DFT results

Formula & Symmetry & Functional & Remark & E$_{form}$ [eV per atom] \\
\hline
SrCaB$_4$C$_4$ & I422 & RPA@r2SCAN & - & -0.4 \\
Bi$_2$Sb$_4$Se$_4$Te$_5$ & Cm & PBEsol+D3(BJ) & doubtful: it includes the strain energy of another functional's geometry & -0.2 \\
SrTa$_4$O$_{11}$ & P6$_3$22 & MACE-MPA-0+D3(BJ) (machine-learned potential) & - & -3.2 \\
Ir5Co & P-62m & MACE-MPA-0 (machine-learned potential) & not the ground state & 0.0 \\
FeCo$_3$Rh$_4$As$_8$ & Cm & PET-OMat-S (machine-learned potential) & - & -0.3 \\
Cu$_4$SnSiTe$_6$ & Cm & N12 & doubtful: it includes the strain energy of another functional's geometry & -0.1 \\
NaLiMg$_4$In$_2$Se$_8$ & Pm & r²SCAN & - & -1.2 \\
Cs$_2$Al$_2$P$_2$S & C2/m & WC & doubtful: it includes the strain energy of another functional's geometry & -0.8 \\
CdInGaGeN$_4$ & I$\bar{4}$ & MACE-MPA-0+D3(BJ) (machine-learned potential) & - & -0.2 \\
Ta6NiGe2 & P-62m & PBEsol & - & -0.3 \\
Pt$_7$Cu$_2$ & P$\bar{3}$1m & HSE06 & - & -0.1 \\
Ta2Rh & I4/mcm & PET-OMAD-S (machine-learned potential) & - & -0.3 \\
Na$_2$LaYTe$_2$S$_2$ & P2/m & PBEsol & - & -1.5 \\
W$_2$Mo$_5$CrN$_8$ & P3m1 & HSE06 & - & -0.3 \\
Cu2ZrS3 & P21/m & MACE-MPA-0+D3(BJ) (machine-learned potential) & - & -0.9 \\
AlIn$_2$GaSe$_2$S$_2$ & Cm & rev-vdW-DF2 & - & -0.6 \\
Ca$_3$SnSe$_4$ & P4/mmm & PET-OMAD-S (machine-learned potential) & - & -1.6 \\
Zr2TiS3Se3 & Cm & r2SCAN+D3(BJ) & - & -1.6 \\
Ir$_4$As$_4$TeSe$_3$ & R3 & vdW-DF-cx & doubtful: it includes the strain energy of another functional's geometry & -0.5 \\
WIr$_2$Al & P4/mmm & PET-MAD-S 1.6 (machine-learned potential) & - & -0.6 \\
TaSeS & Pm & rev-vdW-DF2 & - & -1.0 \\
MnWB$_4$ & P2$_1$/m & r2SCAN-L & doubtful: it includes the strain energy of another functional's geometry & -0.2 \\
Pb4CdSeS2Te2 & C2/m & LDA & doubtful: it includes the strain energy of another functional's geometry & -0.4 \\
TiNbCAs & P-3m1 & HSE06 & doubtful: it includes the strain energy of another functional's geometry & -1.0 \\
L12 MnPd3 & Pm-3m & r²SCAN & doubtful: it includes the strain energy of another functional's geometry & -0.4 \\
BaNiGa$_3$ & I4mm & r2SCAN+rVV10 & doubtful: it includes the strain energy of another functional's geometry & -0.4 \\
Pt3Au & P4/mmm & HSE06 & doubtful: it includes the strain energy of another functional's geometry & 0.0 \\
K3Na2I5 & Immm & r2SCAN+SOC & doubtful: it includes the strain energy of another functional's geometry & -1.7 \\
Zn$_2$CdHgAs$_8$ & C222 & SOGGA & - & 0.0 \\
TaV$_2$Pt & Ama2 & PBEsol & - & -0.4 \\
Pd8SbP2 & C2/m & HSE06 & doubtful: it includes the strain energy of another functional's geometry & -0.7 \\
FeIrB & Fdd2 & PBEsol & - & -0.2 \\